Simulation summary

SrCuO2 [P4/mmm], on the lattice of CaCuO2 / MACE-MPA-0 (machine-learned potential) / lowest optical phonon at the zone centre (negative if imaginary): 156.5 cm⁻¹
dizinc stannate [#121] / rigid-ion Morse (force field) / lowest optical phonon at the zone centre (negative if imaginary): 135.8 cm⁻¹